First-principles data

cubic Pd3YbB (Pm-3m) / r²SCAN / net magnetization: 0.00 Bohr magnetons per atom
monoclinic Mo4Lu2O15 (P21/c) / r2SCAN+U (remark: the magnetic order is undecided) / net magnetization: 0.00 Bohr magnetons per atom
LaCu3Cr4O12 (Im-3) / r²SCAN / net magnetization: 0.00 Bohr magnetons per atom
monoclinic CuSc2Ge (P21/m) / r²SCAN / net magnetization: 0.20 Bohr magnetons per atom